| formula | space group | case | theory | result |
|---|---|---|---|---|
| Sc$_3$HfZn$_4$ | P4/mmm | - | optPBE-vdW | average volume per atom 18.6 Å3/atom |
| ZnCdTeSe | P4/mmm | - | DFT (r2SCAN) | density ρ 6.779 g/cc; average nearest-neighbor distance 2.829 angstrom; unit-cell edge length a 4.001 angstrom; c lattice constant 5.883 angstrom; average nearest-neighbor distance at the 6-coordinate Zn site 2.866 angstrom |
| Cs2 F6 Na1 Rh1 | Fm3̄m | - | DFT (r2SCAN) | conduction-band effective mass 2.08 mₑ |
| In$_3$AsS$_3$ | Cm | -1.5% biaxial strain in the (010) plane | DFT (PBEsol) | average volume per atom 26.6 Å3/atom |